Formula  Space group  Case  Theory  Result  lab value
Fe₂PBr  R3̄m, no. 166  -  r²SCAN  net magnetic moment μ 0.5 μB per atom  -
CoRuNiSi6  P3m1  -  revTPSS  N(E) within ~0.2 eV of EF 0.342 states/eV per atom  -
CaCd₂S₃  Cmmm, no. 65  -  WC  formation energy -0.8 eV/atom  -
Cu₂InScO₄  P3̄m1, no. 164  -  PBE  formation energy -1.7 eV/atom  -
SiO2  Pna21  +1.6% uniaxial strain along [001]  PBEsol  unit-cell parameter a 5.078 Å; b-axis lattice constant 7.050 Å; lattice parameter c 5.120 Å; theoretical density 2.177 g/cm³; mean NN distance 1.618 Å; distance from oxygen to the closest atom in its first coordination shell 1.618 Å  unstrained SiO2 (phase not stated): density 2.66 g/cm³ (298 K)
BaSrMgTeO₆  F4̄3m, no. 216  -  SevenNet-0 (machine-learned potential)  formation energy -2.3 eV/atom  -
SnGeSi2N4  I-4  at 8 GPa  PBEsol  cell volume per atom 12 A^3/atom  -
Ba₂TiSnO₆  Fm3̄m, no. 225  at 6 GPa  r2SCAN+rVV10  cell volume per atom 13 A^3/atom  -